Simulation summary

| formula | system | functional | remark | thermochemical onset at 0 K [eV] |
|---|---|---|---|---|
| the gas-phase dissociative electron attachment e⁻ + MoOBr2 → MoBr2⁻ + O | - | CCSD(T)//ωB97X-D3(BJ) | not checked against measurements; a large triples correction | 4.10 |
| gas-phase dissociative ionization e⁻ + CuCl(thf) → CuCl⁺ + THF + 2 e⁻ | thf: tetrahydrofuran | ωB97M-V//ωB97X-D3(BJ) | not checked against measurements | 11.44 |